DFT results

formula	case	theory	remark	thermodynamic transition level ε(+1/-1) relative to the valence band maximum of amorphous Al$_{2}$O$_{3}$ [eV]	CTL (+1/-1) depth below the a-Al$_{2}$O$_{3}$ CBM [eV]	thermodynamic transition level ε(+1/-1) relative to the valence band maximum of amorphous SiO$_{2}$ [eV]	CTL (+1/-1) depth below the a-SiO$_{2}$ CBM [eV]
extra H atom at an interstitial site near the amorphous Al$_{2}$O$_{3}$/amorphous SiO$_{2}$ interface	within amorphous SiO$_{2}$, 3.5 Å off interface 2, attached to 1 O in charge state q = +1, to 2 Al in charge state q = -1	HSE	one site in one model; not converged with the cell's size; its depth differs with its charge; this method missed its lab check	3.69	1.74	4.18	3.29